First-principles data

Compound; System; Functional; Remark; Ga 1s XPS binding energy shift (initial-state approximation) referenced to the mean of all Ga sites in the defect-free film [eV]; Initial-state Ga 1s core-level shift (CLS) from the same atom's binding energy in the pristine structure [eV]
amorphous form of InGaZnO4; "Ga atom (bonded to 5 O; 3.90 Å from the defect) at an O vacancy (charge 0; the missing O was bonded to 2 Ga and 1 Zn; nearest metals Ga at 1.4 Å, Ga at 1.5 Å, Zn at 2.8 Å, In at 2.9 Å and In at 3.4 Å)"; r²SCAN; "not checked against measurements; a learned potential made the glass; includes a lasting rearrangement of the glass; with the core hole its sign may differ"; -0.01; -0.06
amorphous form of Ga2O3; "Ga atom (bonded to 5 O; 2.49 Å from the defect) at interstitial H (charge -1; as H on metal; nearest metals Ga at 1.6 Å, Ga at 1.7 Å, Ga at 2.5 Å, Ga at 2.6 Å and Ga at 3.2 Å)"; r²SCAN; "not checked against measurements; a learned potential made the glass; usually not the lowest form at this charge; without the cell's charged background, about 0.2 eV higher per unit of positive charge; with the core hole its sign may differ"; 0.51; -0.41